Calculated properties

ωB97X-D3(BJ) predicts that gaseous MoOCl(NMe2)⁺ (doublet, cation of: chloro(dimethylamido)oxomolybdenum) has a Hirshfeld charge on Mo of 0.96 e, a Hirshfeld charge on O of -0.22 e, a Hirshfeld charge on Cl of -0.06 e, a dimethylamido ligand charge (Hirshfeld) of 0.32 e, an unpaired spin population on molybdenum from Hirshfeld analysis of 1.04 and an unpaired spin population on oxygen from Hirshfeld analysis of -0.01.
transition-state theory on optB88-vdW//r2SCAN+rVV10 predicts that tricarbonyl(trimethylenemethane)ruthenium adsorbed on a full inhibitor layer of hexafluoroacetylacetone (enol) (bound by Hhfac → C5HO2F6* + ½ H2; 2.8 per nm²), less one molecule per cell, on bare TiN(100) (1.78 nm² cell) (remark: not checked against measurements; its electronic state is in doubt; with estimated vibrations) has an activation energy of non-dissociative desorption at 250 °C (Arrhenius) of 0.69 eV, a log10 of the first-order rate constant for molecular desorption in s⁻¹ at 150 °C of 9.3, a log10 of the first-order rate constant for molecular desorption in s⁻¹ at 250 °C of 10.9 and a log10 of the first-order rate constant for molecular desorption in s⁻¹ at 350 °C of 12.0.
ωB97M-V//ωB97X-D3(BJ) predicts that gaseous MoCl2(PMe3)2⁻ (anion of: dichlorobis(trimethylphosphine)molybdenum) (remark: a ground state's spin is unsure) has a ground-state 2S + 1 value of 2.
ωB97X-D3(BJ) gives gaseous H2NO⁻ (singlet, anion of: aminoxyl radical) a Hirshfeld charge on N of -0.38 e, a Hirshfeld charge on O of -0.69 e and a Hirshfeld charge on each H atom of 0.04 e.